compound & system & theory & remark & result \\
\hline
interstitial carbon close to the interface of Al$_2$O$_3$ with the (0001) face of 4H-SiC & Al$_2$O$_3$/4H-SiC(000$\bar{1}$) C-face interface 2, 4.0 Å into the amorphous Al$_2$O$_3$, neighbours 1 Al, 2 O at q = +2 and 5 Al at q = -4 & r2SCAN & one site in one model; a metastable level in HSE06; the glass itself may hold the carrier; includes a wider rearrangement of the stack; not converged with the cell's size; its depth differs with its charge; the same calculation in HSE06 missed its lab check & Fermi level above the 4H-SiC VBM at which charge states 0 and -1 have equal formation energy 2.57 eV; Fermi level above the 4H-SiC VBM at which charge states -2 and -3 have equal formation energy 1.76 eV \\
NH$_2$/NH-terminated β-Si$_3$N$_4$(10$\bar{1}$0) (4.5 NH$_2$/nm², 4.5 NH/nm²) & etch step (*N)Si(OH)3 + H2O(g) → *NH + Si(OH)4(g) (H2O breaking the last Si-N back bond; once the site has reacted with 2 H2O; the site also has a dative bond to *NH2), lateral cell size: 1.32 nm² & rev-vdW-DF2//r²SCAN+rVV10 & not checked against measurements & energy of adsorption before reaction (negative = favourable) -0.71 eV; reaction energy from separated reactants to separated products -0.18 eV; final-state energy relative to the separated reactants (products still adsorbed) -1.54 eV; desorption energy of the gas-phase product 1.36 eV \\